Simulation summary

Crystal  Symmetry  Theory  B_0 [GPa]
Pd27Te5  F-43m  DFT-r2SCAN  156
AlSi2B4O5N4(OH)  P-1  DFT-r2SCAN  74
Ti9Be4C9  R-3m  DFT-r2SCAN  239
Nb2W2O11  C2/m  r2SCAN+rVV10  91
Rh3Al2S  I4/mmm  DFT-r2SCAN  63
Ta2NiPt3  Pmm2  DFT-r2SCAN  262
HfSiO4  I41/amd  DFT-PBEsol  229
K2ZnZrSeS3  Cm  DFT-r2SCAN  42
LiCu2P  P-3m1  DFT (LDA)  96
LaCu2Si2  I4/mmm  DFT-r2SCAN  113
BiSbSe3  P21/c  r2SCAN+D4  21
MgHf4Nb6Sn4C8  P2/m  DFT-r2SCAN  138